Simulation summary

outward diffusion of B at the TiN(100) surface, B coverage 1.4 nm⁻², lowest-energy subsurface site (depth ≤ 2.15 Å) → lowest-energy adsorption site | rev-vdW-DF2 + harmonic transition-state theory (remark: not checked against measurements; magnetic, but relaxed without spin; the highest saddle may be that of a move along the surface; the saddle leads to a state with a displaced host atom) | log₁₀[k(200 °C)/s⁻¹] 7.9 | log₁₀[k(300 °C)/s⁻¹] 8.9 | log₁₀[k(400 °C)/s⁻¹] 9.5
amorphous In-Ga mixed oxide with a molar In-to-Ga ratio of 1:5, Ga atom (with a share of the trapped electrons; neighbours O at 1.87, 1.88 and 1.93 Å; nearest metal Ga at 2.41 Å; 3.5 Å from the defect) at interstitial H (charge -1; as a hydroxyl; nearest metals Ga at 2.3 Å, Ga at 2.5 Å, Ga at 2.6 Å, Ga at 2.7 Å and Ga at 2.9 Å) | LAK on r2SCAN geometries (remark: such values missed their lab check; a learned potential made the glass; metals trap two of the electrons, and in HSE06 such forms are almost never as stable as charge +1; includes a lasting rearrangement of the glass) | ⁷¹Ga quadrupole coupling constant (C_Q) -21.5 MHz | η (EFG) 0.62
Zn2SnO4 (P4122) doped to 3.1×10²¹ cm⁻³ with Ta on the Zn sublattice (12.5% of sites), periodic neutral impurity centers of point group 1, first coordination shell of 6 O, pristine r2SCAN lattice vectors, non-SOC calculation | r²SCAN (remark: not checked against measurements; its carriers are neither clearly free nor bound) | mean energy of the 2nd-lowest spin-majority Ta d-like level in the CB above the VB edge 4.99 eV | bottom of the second-lowest Ta d level in the conduction band in the majority-spin channel, referenced to the valence band maximum 4.56 eV | top of the second-lowest majority-spin Ta d level in the conduction band above the valence band edge 5.54 eV | electron occupancy of the next-to-lowest majority-spin Ta d level lying in the conduction band 0.0 % | share on Ta of the second-lowest majority-spin Ta d level in the conduction band 52 %
Rh(111) surface carrying 4.0 adsorbed fluorine atoms per nm², with no termination before adsorption, reaction 1/2 F2(g) → F(surface), surface area of 0.75 nm² per cell | rev-vdW-DF2//r2SCAN+rVV10 (remark: r2SCAN+rVV10 missed its lab check; r2SCAN+rVV10's magnetism here may be an artefact) | coverage-averaged reaction energy, 0 → this coverage -2.58 eV | incremental reaction energy, averaged from 1.3 per nm² up to this coverage -2.58 eV
amorphous Ga-Zn mixed oxide with a molar Ga-to-Zn ratio of 1:5, H atom (of a hydroxyl; nearest O at 0.987 and 1.73 Å; its O has Zn at 2.01 Å (which has 4 O), Zn at 2.04 Å (4 O), Zn at 2.24 Å (5 O)) at interstitial H (charge -1; as a hydroxyl; nearest metals Zn at 2.3 Å, Zn at 2.3 Å, Ga at 2.4 Å, Zn at 2.4 Å and Zn at 2.6 Å) | HSE06 on r2SCAN geometries (remark: such values missed their lab check, which had only other elements; a learned potential made the glass; it may ionize in a larger cell; metals trap two of the electrons, and in HSE06 such forms are almost never as stable as charge +1) | ²H quadrupole coupling constant C_Q 0.224 MHz | η (EFG) 0.09
clean GaAs(001) with α-type c(4×4) reconstruction, reaction P2(g) → P2* (adsorption of a growth species), A = 1.28 nm² per surface cell | rev-vdW-DF2//r2SCAN+rVV10 (remark: not checked against measurements) | energy of the adsorbed system relative to the separated surface and adsorbate -1.04 eV
amorphous In-Zn oxide (In:Zn = 1:2), O atom (of those within 4 Å) whose 1s level changes most at an O vacancy (charge 0) | LAK with a full core hole on r2SCAN geometries (remark: such values missed their lab check; a learned potential made the glass; some sites may ionize in a larger cell; some sites aren't minima in HSE06; some sites include a lasting rearrangement of the glass) | E_onset(defect) − E_onset(defect-free) for the O K edge of the same atom, averaged over the 8 sites bound to 2 In and 2 Zn -0.32 eV | E_onset(defect) − E_onset(defect-free) for the O K edge of the same atom, averaged over the 3 sites bound to 1 In and 2 Zn -0.11 eV | E_onset(defect) − E_onset(defect-free) for the O K edge of the same atom, averaged over the 9 sites bound to 1 In and 3 Zn -0.27 eV | shift of the intensity-weighted mean energy of the oxygen K-edge absorption from the same atom's defect-free value, averaged across 26 sites 0.01 eV | O K-edge XAS center-of-mass shift relative to the same atom with no defect (bottom of the range over 26 sites) -0.23 eV | change in centroid energy of an atom's O K-edge absorption on introducing the defect, highest of 26 sites 0.35 eV
sapphire (Al2O3), platinum interstitial, total magnetization (μB): 0 for q = +4, 1 for q = +3 | DD-r2SCAN (remark: the same atoms are lower as another defect; an unsure charge correction; such values missed their lab check) | E(q = +4, R_eq of q = +3) − E(q = +4, R_eq of q = +4) 1.85 eV | S_HR in charge state +4, from the geometry of charge state +3 23 | energy of the effective phonon mode at charge +4, 1D configuration coordinate for the +4/+3 transition 73 meV | E(q = +3, R_eq of q = +4) − E(q = +3, R_eq of q = +3) 1.93 eV | S_HR in charge state +3, from the geometry of charge state +4 27 | energy of the effective phonon mode at charge +3, 1D configuration coordinate for the +4/+3 transition 67 meV